Computed values

Crystal & Symmetry & Theory & Mean distance from the Zn site to its 6 nearest neighbours [Å] \\
\hline
monoclinic La4PdZnO8 & C2/m & PBE & 2.107 \\
monoclinic Pb5ZnS4Se2 & C2/m & PBE & 2.920 \\